Computed values

r2SCAN meta-GGA predicts that F_O in low-density a-InGaZnO4 (4.75 g/cm³) (n-type limit (E_F at the CBM), chemical potentials set by ½F2 and ½O2, original first shell of the O site: Ga at 1.82 Å, In at 2.07 and 2.17 Å) (remark: a learned potential made the glass; not checked against measurements; one site in one model) has a ΔE_f (charge +1) of -0.69 eV. transition-state theory on HSE06-D3(BJ)//r2SCAN+rVV10 gives the reaction O-H* + MoCl5 → O-MoCl4* + HCl on hydroxylated SiO2(101) in the α-cristobalite phase with 4.9 single (Q³) silanol sites per nm² (cell footprint 1.63 nm², gas pressure set to 10 Pa) (remark: r2SCAN+rVV10 missed its lab check on sticking probabilities; a higher saddle may lie on the way) a base-10 logarithm of the reverse rate coefficient in s⁻¹ at 250 °C of 12.6 and a log10 of the reaction probability per impingement at T = 250 °C of 0.0.